Calculated properties

compound & system & functional & remark & result \\
\hline
Si vacancy with added H near the interface of Si$_4$O$_5$N$_2$ on Si(001) & Si side of interface 1, d = 1.0 Å & HISS & one site in one model; the passivant doesn't stay bonded at the defect; the defect moves or rebonds away from this site; not checked against measurements & H binding energy at fixed charge state q = +1 (free-atom reference, positive = bound) 3.67 eV; H detachment energy to a free atom (electron chemical potential at the Si valence band top, positive if bound) 3.67 eV; binding energy E$_b$ with respect to a free H atom (E$_F$ at Si mid-gap, E$_b$ > 0 if bound) 3.66 eV \\
N_O-H complex near the a-Al$_2$O$_3$/a-InGa$_3$Zn$_2$O$_8$ interface & 6.3 Å into the a-InGa$_3$Zn$_2$O$_8$ from interface 1 & HISS & one site in one model; not checked against measurements & H binding energy at fixed charge state q = +1 (free-atom reference, positive = bound) 3.67 eV; H binding energy at fixed charge state q = 0 (free-atom reference, positive = bound) 4.52 eV; binding energy of H relative to a free H atom (positive if bound), Fermi level at the CBM of amorphous InGa$_3$Zn$_2$O$_8$ 3.21 eV \\
Sb on Si's site with added H near the interface of nitrided SiO2 on the polar faces of 4H-SiC & interface 1, nitrided SiO$_2$ against the Si face ((0001)) of 4H-SiC, 3.1 Å into the 4H-SiC & DFT-r2SCAN & one site in one model; its depth differs with its charge; not checked against measurements & H binding energy at fixed charge state q = +1 (free-atom reference, positive = bound) 1.92 eV; H binding energy at fixed charge state q = 0 (free-atom reference, positive = bound) 3.70 eV; E$_b$(H) (free-atom reference, E$_F$ = E$_V$ of 4H-SiC, positive if bound) 2.57 eV; H binding energy E$_b$ (free-atom reference, positive if bound, E$_F$ at 4H-SiC midgap) 2.57 eV; H binding energy E$_b$ (free-atom reference, positive if bound, E$_F$ at the 4H-SiC CBM) 3.70 eV \\
O dangling bond (backed by one Si) with added H near the interface of amorphous SiO2 on monolayer MoS2 & 0.5 Å into the a-SiO$_2$ from interface 1 & HISS & one site in one model; includes a wider rearrangement of the stack; the defect moves or rebonds away from this site; a lower structure may be missing; the same calculation in HSE06 missed its lab check & H binding energy at fixed charge state q = 0 (free-atom reference, positive = bound) 5.41 eV; binding energy relative to a free H atom, positive if bound, Fermi level at the valence-band top of 1L MoS$_2$ 4.09 eV \\